First-principles data

r2SCAN+rVV10//rev-vdW-DF2 gives Al(CH3)2Br* → Al(CH3)2* + Br* on the Al-terminated D0₂₃ ZrAl3(110) surface (remark: this method puts whole depositions too far uphill) a reaction energy (each species adsorbed separately) of -0.02 eV.

r2SCAN+rVV10//rev-vdW-DF2 predicts that the cleavage of CH3CH(CH3)N* into CH3C(CH3)N* and H* on the Al/Cu-terminated (101) surface of θ-phase CuAl2 (remark: not checked against measurements) has a reaction energy (each species adsorbed separately) of 0.26 eV.

RPBE//r2SCAN+rVV10 predicts that the etch step (*N)3Si(OH) + H2O(g) → (*N)2Si(OH)2 + *NH (H2O breaking the Si-N back bond, with a neighbouring group of the surface as the proton's relay) on Si3N4 (amorphous, surface NH2: 4.3 nm⁻², surface NH: 4.3 nm⁻²) (at the Si that starts bonded to O at 1.65, N at 1.73, N at 1.78 and N at 1.79 Å, whose 1.73 Å bond breaks, 1.16 nm² cell) (remark: not checked against measurements; its edge-sharing tetrahedra may be unusually reactive; one patch of a glass that a learned potential made; one site of one small amorphous model; the surface is metastable, as it has a lower form) has a reaction energy (from the separated reactants to the product) of 0.32 eV.

r2SCAN+rVV10 predicts that the ligand transfer F* + TiCl4 → Cl* + TiFCl3, which hands Cl to a top Y atom (originally bonded to 3 O and 3 F) on fluorinated Y2O3(111) surface of the bixbyite phase at a F coverage of 3.1 nm⁻² (1.94 nm² cell) (remark: not checked against measurements; the ligand ends on another atom) has a reaction energy (from the separated reactants to the separated products) of -0.62 eV.

RPBE//r2SCAN+rVV10 predicts that the reaction Br* + H* → HBr(g) (recombinative desorption) at the two atoms of the upper terrace's last dimer (Si-Br and Si-H) on rebonded SB step model of otherwise clean Si(001)-(2 × 1) (4.73 nm² cell) (remark: not checked against measurements; other bonds change too; the steps were kept buckled, though a level form with spins is lower in some methods) has a reaction energy (to the separated products) of 2.34 eV.

RPBE//rev-vdW-DF2 predicts that the reaction H2O2* → 2 OH* on Ir(111) precovered with 2.5 Me-amd per nm² (1.61 nm² cell, Me-amd: N,N'-dimethylacetamidinate) (remark: not checked against measurements) has a reaction energy (each species adsorbed separately) of -2.00 eV.

RPBE//rev-vdW-DF2 predicts that the Rh(100) surface reaction step RhCl(PF3)2(s) + Al(CH3)2(s) → Al(CH3)2Cl(s) + Rh(PF3)2(s), with (s) denoting an adsorbed surface species (remark: this method puts whole depositions too far uphill; a bond is so stretched that an adsorbate may be little more than its pieces; a ligand is bound by another atom than usual) has a reaction energy (each species adsorbed separately) of 0.14 eV.

optB88-vdW//rev-vdW-DF2 predicts that the splitting of adsorbed CN into C and N adatoms on Co/Si-terminated CoSi2(110) (remark: not checked against measurements) has a reaction energy (each species adsorbed separately) of 0.24 eV.

r2SCAN+rVV10//rev-vdW-DF2 gives dissociation of adsorbed cyclo[CCH(O)CHCHCH] into cyclo[C(O)CCHCHCH]* and H* on Cu(111) (remark: not checked against measurements) a reaction energy (each species adsorbed separately) of -0.45 eV.

rev-vdW-DF2 gives the reaction Ru(C6H6)(chd)* → Ru(cyclo[CH2CHCHCHCHCH])(C6H6)* + H* on Ru(10-11) (chd: 1,3-cyclohexadiene) (remark: this method puts whole depositions too far uphill; an adsorbate's ring lies on the surface, and has nearly left its metal) a reaction energy (each species adsorbed separately) of -3.57 eV.

RPBE//rev-vdW-DF2 predicts that H loss from SiH2Cl2* to give SiHCl2* and H* on the Si-terminated (10-12) facet of TaSi2 already carrying 11.8 Si adatoms per nm² (1.53 nm² cell) (remark: not checked against measurements) has a reaction energy (each species adsorbed separately) of -1.24 eV.

RPBE//rev-vdW-DF2 predicts that decomposition of adsorbed CCHCHCC to adsorbed CHCHCC and adsorbed atomic carbon on Al/Ru-terminated RuAl(110) (remark: not checked against measurements) has a reaction energy (each species adsorbed separately) of 0.20 eV.

RPBE//rev-vdW-DF2 gives Al(acac)(CH3)* → Al(CH3)* + acac* on Pt(111) (acac: acetylacetonate) (remark: this method puts whole depositions too far uphill) a reaction energy (each species adsorbed separately) of 1.55 eV.

r2SCAN+rVV10//rev-vdW-DF2 predicts that SiBr3Cl(ads) → SiBr3(ads) + Cl(ads) on clean Si-terminated ZrSi2(021), axes c < a < b (remark: not checked against measurements) has a reaction energy (each species adsorbed separately) of -1.85 eV.

HSE06-D3(BJ)//r2SCAN+rVV10 gives the ligand transfer F* + SiHCl3 → Cl* + SiHFCl2, which hands Cl to a top Zn atom (originally bonded to 4 F and 1 O) on surface-fluorinated wurtzite ZnO(10-10), θ(F) = 11.9 nm⁻² (1.34 nm² cell) (remark: not checked against measurements; the ligand ends on another atom; the surface is metastable, as it has a lower form) a reaction energy (from the most strongly bound state found to the separated products) of 0.54 eV.

RPBE//rev-vdW-DF2 predicts that SiH2Cl2* → SiH2Cl* + Cl* on Ni/Si-terminated NiSi(111) with 1.9 EtCp/nm² preadsorbed (1.54 nm² cell) (remark: not checked against measurements; an adsorbed state may be short-lived) has a reaction energy (each species adsorbed separately) of -1.44 eV.

optB88-vdW//rev-vdW-DF2 gives the reaction Ni(tmeda)(C2H5)Cl* → Ni(tmeda)(C2H4)Cl* + H* on Ni(111) (tmeda: tetramethylethylenediamine) (remark: this method puts whole depositions too far uphill) a reaction energy (each species adsorbed separately) of -0.28 eV.

optB88-vdW//rev-vdW-DF2 predicts that the reaction Ni(dmap)2* + H* → Ni(dmap)* + Hdmap* on Al-terminated Ni2Al3(10-11) (Hdmap: 1-dimethylamino-2-propanol, dmap: 1-dimethylamino-2-propoxide) (remark: this method puts whole depositions too far uphill) has a reaction energy (each species adsorbed separately) of 0.95 eV.

optB88-vdW//rev-vdW-DF2 gives cleavage of hydrogen from surface-bound CH2NH2, with CHNH2 and H both staying adsorbed, on NiAl(100) terminated by aluminum (remark: not checked against measurements) a reaction energy (each species adsorbed separately) of 0.16 eV.

optB88-vdW//rev-vdW-DF2 gives the reaction Sc(cyclo[C(CH2)CHCHCHCH])(MeCp)2* → Sc(MeCp)2* + cyclo[C(CH2)CHCHCHCH]* on Sc/Si-terminated ScSi(010) (axes c < a < b) (remark: this method puts whole depositions too far uphill; an adsorbate's ring lies on the surface, and has nearly left its metal) a reaction energy (each species adsorbed separately) of -0.31 eV.

r2SCAN on r2SCAN+rVV10 geometries predicts that the reaction Ta-O + HBr → Ta-Br + H-O of one molecule with one Ta-O bond in amorphous Ta2O5 (lowest found in a search over such bonds) (remark: the same calculation in r2SCAN+rVV10 missed its lab check on reaction energies; a learned potential made the glass; the search is unsure in glasses with a metal; the attacked bond doesn't fully break) has a reaction energy (from the free gas and the empty glass, negative if favourable) of 0.02 eV.

RPBE//r2SCAN+rVV10 gives the etch step (*Si)GeF3 + *Ge-F → *Si + *Ge + GeF4(g) (GeF4 leaving, with a neighbour's F; once the site has reacted with 2 F2) on Si0.5Ge0.5(100)-(2×1), with one F on each dimer atom (at the Ge that starts bonded to F at 1.70, F at 1.76, F at 1.76, F at 2.27 and Si at 2.37 Å, whose 2.37 Å bond breaks, 1.22 nm² cell) (remark: r2SCAN+rVV10 missed its lab check on desorption; may include the relief of strain in an etched pit; one random arrangement of the alloy) a reaction energy (to the separated products) of 0.06 eV and a desorption energy of the gaseous product of -0.31 eV.

optB88-vdW//rev-vdW-DF2 gives the reaction CH2NH2* → CH2NH* + H* on Si-terminated Mo5Si3(110) (remark: not checked against measurements) a reaction energy (each species adsorbed separately) of -0.68 eV.

rev-vdW-DF2 predicts that the dissociation of adsorbed SiFI3 into adsorbed SiI3 and F on Mo/Si-terminated tetragonal MoSi2(110) (remark: not checked against measurements) has a reaction energy (each species adsorbed separately) of 0.28 eV.

r2SCAN+rVV10//rev-vdW-DF2 predicts that the reaction Ti(N(CH3)2)2Cl2* → Ti(CH3NCH2)(N(CH3)2)Cl2* + H* on Si-terminated C49-TiSi2(021) (axes a < c < b) (remark: this method puts whole depositions too far uphill) has a reaction energy (each species adsorbed separately) of -0.30 eV.

rev-vdW-DF2 predicts that the elementary step CH3NCH* → CH2NCH* + H* on the Si-precovered (7.6 per nm²) Si-terminated IrSi(011) surface, axes b < a < c (1.57 nm² cell) (remark: not checked against measurements) has a reaction energy (each species adsorbed separately) of 0.37 eV.

RPBE//r2SCAN+rVV10 predicts that the reaction CBr4(g) → CBr3* + Br* (dissociative adsorption; CBr3 goes to the Al adatom and Br to the N rest atom) at an adatom and the nearest rest atom (bare Al and bare N) on Al-adatom-stabilized clean AlN(000-1)-(2×2) surface (1.00 nm² cell) (remark: not checked against measurements) has a reaction energy (from the separated reactants to the product) of -1.52 eV.

rev-vdW-DF2//r2SCAN+rVV10 predicts that the reaction SnCl2(g) → SnCl2* (addition to dangling bonds; the Sn atom bridges the two sites) at the two atoms of one dimer (bare Ge and bare Ge) on hydrogen-passivated (2×1) reconstruction of the germanium (001) surface, outside the reaction site (2.56 nm² cell) (remark: not checked against measurements) has a reaction energy (from the separated reactants to the product) of -0.84 eV.

optB88-vdW//rev-vdW-DF2 gives the reaction CH2CCHCC* → CH2CCH* + C2* on Al/Cu-terminated η2-CuAl(001) (axes b < c < a) (remark: not checked against measurements) a reaction energy (each species adsorbed separately) of 0.76 eV.

rev-vdW-DF2//r2SCAN+rVV10 predicts that the reaction O-H* + MgCp2 → O-Mg(C5H5)* + CpH (first ligand exchange) on hydroxylated anatase TiO2(001) with 4.7×10¹⁴ cm⁻² terminal OH groups (1.28 nm² cell) (remark: not checked against measurements) has a reaction energy (from the separated reactants to the separated products) of -0.67 eV, a reaction energy (from the separated reactants to the separated products, at the best site found) of -1.14 eV, a reaction energy (from the separated reactants to the adsorbed products, before desorption) of -1.03 eV and a desorption energy of the gaseous product of 0.36 eV.

ωB97M-V//r2SCAN+rVV10 gives the reaction O-InCl2* + H2O → O-InCl(OH)* + HCl (co-reactant's ligand exchange; following O-H* + InCl3 → O-InCl2* + HCl; the grafted In is bonded to one O and one OH of the surface) on hydroxylated rutile SnO2(110), with 4.7 terminal OH and 4.7 bridging OH per nm² (1.29 nm² cell) (remark: not checked against measurements; other bonds change too; sensitive to the slab's thickness) a reaction energy (from the separated reactants to the separated products) of 0.69 eV and a desorption energy of the gaseous product of 0.45 eV.

rev-vdW-DF2 predicts that the reaction Ti(CH3)Cl* → Ti(CH3)* + Cl* on Al-terminated Al3Ti(110) precovered with 5.7 Al(CH3) per nm² (1.4 nm² cell) (remark: this method puts whole depositions too far uphill; an adsorbed state may be short-lived; the layer has a lower arrangement that the search missed; the search may have missed a lower arrangement of the layer) has a reaction energy (each species adsorbed separately) of 0.23 eV.